hafnon (hafnium silicate), Cuᵢ defect by r2SCAN with HSE06 band edges (remark: a lower state may be missing; a further charge may be stable; the carriers may be the host's own) → lower end of the stable charge-state range -1 e
CdI2-type hafnium disulfide, Feᵢ defect by r2SCAN+rVV10 with HSE06 band edges (remark: a lower state may be missing; a further charge may be stable) → lower end of the stable charge-state range 0.00 e
2H-MoS2 [P63/mmc], interstitial Co by DD-RSH-CAM (remark: a lower state may be missing; a charge may not be stable; this method missed its lab check) → lower end of the stable charge-state range -1 e
hexagonal La2O3 [P-3m1], Cu on La's site by HSE (remark: a charge may not be stable; a lower state may be missing; a further charge may be stable; this method missed its lab check) → lower end of the stable charge-state range -4 e
orthorhombic silicon carbodiimide nitride (Si₂CN₄) [Aea2], Sc(Si) defect by HSE (remark: a further charge may be stable; not checked against measurements) → lower end of the stable charge-state range -1 e
MgZn7Se8 [F-43m], interstitial Si, an ordered alloy by r2SCAN with HSE06 band edges (remark: a lower state may be missing; a charge may not be stable; a further charge may be stable) → lower end of the stable charge-state range -1 e
tetragonal ordered Mg₀.₅Zn₀.₅Se [P4̄m2], Pd(Zn) defect, an ordered alloy by r2SCAN+rVV10 with HSE06 band edges (remark: a charge may not be stable) → lower end of the stable charge-state range -2 e
zinc-blende boron phosphide, Ba(B) defect by HSE (remark: a further charge may be stable; not checked against measurements) → lower end of the stable charge-state range -1 e